Calculated properties

crystal, symmetry, case, theory, surface formation energy [J m⁻²]
(130) Ga₂Mg₅La surface, Immm, -, r2SCAN+rVV10, 1.03
(103) Sn₄In₇Cd₄CoAs₁₆ surface, I4̄, -, r2SCAN+rVV10, 0.81
(210) LaRbSiS₄ surface, Pnma, -, r2SCAN, 0.28
(131) NiTmSi₂ surface, Cmcm, no spin, r2SCAN, 1.47
Pb5Bi4, C2/m, (112) surface, r2SCAN+rVV10, 0.43
(310) ordered Zr₀.₈Ti₀.₂N surface, I4/m, -, r2SCAN, 1.53
(110) Bi₈Pd₇NbY₈ surface, F4̄3m, -, r2SCAN, 1.06
(112̄0) OsTa₄ surface, R3̄m, -, r2SCAN, 2.81